Calculated properties

revM06 run on Al5NP3As [R3m, rhombohedral], same cell size and shape as Ga5NP3As finished: calculated band gap = 2.2 eV
PBEsol on HSE06 bands with spin–orbit coupling run on InAl2NP2 [I-4m2], -4.5% uniaxial strain along [001] finished: electron mobility at 300 K (mean over directions) = 1530 cm²/(V s), electron mobility at 300 K (along the stress) = 1982 cm²/(V s), electron mobility at 300 K (across the stress, on average) = 1304 cm²/(V s), hole mobility at 300 K (mean over directions) = 140.9 cm²/(V s), hole mobility at 300 K (along the stress) = 89.92 cm²/(V s), hole mobility at 300 K (across the stress, on average) = 166.4 cm²/(V s)
PBEsol run on C54 RuAl2, (100)-plane biaxial strain: -1% finished: energy relative to the unstrained cell = 3.548 meV/atom, mean in-plane stress, positive in tension = -4.225 GPa
PET-OMat-S (machine-learned potential) run on Pt3Pd3Ag3In2Ga [Cmm2, orthorhombic] finished: energy of formation = -0.3 eV per atom
MACE-MPA-0 (machine-learned potential) run on K2SeSO8 [P1, triclinic] finished: transverse speed of sound in a polycrystal = 1.740 km/s, elastic Debye temperature = 222.7 K
PET-OMat-S (machine-learned potential) run on CrFe5Ir2N2 [I4/mmm, tetragonal] finished: energy of formation = -0.1 eV per atom
Tersoff (force field) run on ordered Ge0.25Si0.75 [Cc, monoclinic], -1.5% uniaxial deformation along [100] finished: volume = 19 Å³ per atom
r²SCAN+D3(BJ) run on K3RbBeAs2 [R3m, rhombohedral], same cell size and shape as K3RbBeP2 finished: lowest optical phonon at the zone centre (negative if imaginary) = 38.24 cm⁻¹, mean electronic relative permittivity = 4.226, long-wavelength refractive index (mean over directions) = 2.056
HSE06 run on Ge3Pb3C2 [Pmm2, orthorhombic] finished: volume = 21 Å³ per atom
r²SCAN+D3(BJ) run on AlSiS [R-3m, rhombohedral], P = 1 GPa finished: lattice constant a = 3.674 Å, lattice constant c = 31.96 Å, density = 2.323 g/cm³, mean distance to the nearest neighbour = 2.314 Å, shortest distance from S to its first shell of neighbours = 2.327 Å, longest distance from S to its first shell of neighbours = 2.327 Å
SevenNet-l3i5 (machine-learned potential) run on IrAg2Cu3 [P2/m, monoclinic] finished: volume = 14 Å³ per atom
r²SCAN run on AgSbSe [C2/m, monoclinic] finished: density of states within about 0.2 eV of the Fermi level = 0.142 states/eV per atom
PBEsol run on CaMgAl4 [F-43m] finished: bulk modulus = 61 GPa
sX-LDA run on CuAl2-type CuIn2 [I4/mcm] finished: density of states within about 0.2 eV of the Fermi level = 0.278 states/eV per atom
HSEsol run on Pt5ZnSe [P4/mmm] finished: volume = 15 Å³ per atom
MACE-MPA-0+D3(BJ) (machine-learned potential) run on ordered In0.5Ga0.5S0.75Te0.25 [P3m1, trigonal] finished: elastic constant C44 = 15.37 GPa, Poisson's ratio (Hill average) = 0.261
HSE06 run on NbIr3 [Pm-3m], +2.25% biaxial strain in the (001) plane, other dimensions held (remark: doubtful: differences from other cells or methods may come from unequal k-meshes, smearings or other settings; without LO-TO splitting) finished: top optical phonon = 167 cm⁻¹
PBEsol run on Rb4TeSeS4 [Cm] (remark: doubtful) finished: static permittivity = 10
r²SCAN+D3(BJ)-ATM run on NaRhTe2 [R-3m, rhombohedral] finished: hole mass (harmonic mean over directions) = 0.626 m_e
r²SCAN run on Co6Zn3Si2Ge [Cmmm, orthorhombic], (001)-plane biaxial strain: +2% finished: lattice constant a = 3.990 Å, lattice constant b = 11.99 Å, lattice constant c = 5.607 Å, density = 8.399 g/cm³, mean distance to the nearest neighbour = 2.387 Å, shortest distance from Co to its first shell of neighbours = 2.338 Å
MACE-MPA-0 (machine-learned potential) run on MgLaPd2Ge [I-4m2, tetragonal] finished: energy of formation = -0.7 eV per atom
HSE06 run on GaGe2Sb [I-42d, tetragonal], P = 3 GPa finished: volume = 25 Å³ per atom
r²SCAN run on CaLaZn2As2 [P-3m1, trigonal] finished: volume = 22 Å³ per atom
r²SCAN run on ordered InAs0.4Sb0.6 [Imm2, orthorhombic], (001)-plane biaxial strain: -3% finished: longest distance from In to its first shell of neighbours = 2.815 Å, strain normal to the (001) plane = 3.159 %
PET-MAD-S 1.6 (machine-learned potential) run on ordered BeCdS0.5Te1.5 [Pmm2, orthorhombic] (remark: without LO-TO splitting) finished: top optical phonon = 484 cm⁻¹
r²SCAN run on ordered AuAlSe0.5S1.5 [P1, triclinic] finished: mean electron mass = 0.29 electron masses
r²SCAN run on MgCoO2 [P4/mmm, tetragonal] (remark: not the ground state; doubtful: the run may have ended in a false, metastable or unconverged electronic or spin state) finished: net moment = 0.7 μB per atom
MACE-MPA-0 (machine-learned potential) run on KVI3 [P6_3/mmc, hexagonal] (remark: not the ground state; without LO-TO splitting) finished: top optical phonon = 215 cm⁻¹
HSE06 run on HfPt2Au [I4/mmm, tetragonal], (001)-plane biaxial strain: -0.5% finished: density of states within about 0.2 eV of the Fermi level = 0.239 states/eV per atom, mean Fermi velocity = 8.204 10⁵ m/s, energy relative to the unstrained cell = 0.674 meV/atom, mean in-plane stress, positive in tension = -1.432 GPa
PBEsol run on rocksalt zirconium monocarbide finished: density of states within about 0.4 eV of the Fermi level = 0.159 states/eV per atom, shear modulus (Hill average) = 170.5 GPa, Young's modulus (Hill average) = 412.6 GPa, elastic constant C11 = 497.1 GPa, elastic constant C12 = 106.9 GPa, elastic constant C44 = 155.9 GPa [measured: shear modulus = 173 GPa (face-centred cubic), Young's modulus = 400 GPa (B1), C11 = 472 GPa (single crystal, 298 K, carbon-deficient, ZrC0.89 to ZrC0.94), C12 = 98.7 GPa (cubic, single crystal, 298 K), C44 = 159 GPa (rock salt, single crystal)]
HSE06 run on aluminium oxide [R-3, rhombohedral] finished: calculated band gap = 7.9 eV [measured: Al2O3 (sapphire, R-3c): band gap = 9.0 eV]
r²SCAN0 run on 4H-germanium, -0.8% uniaxial deformation along [11-20] finished: calculated band gap = 1.4 eV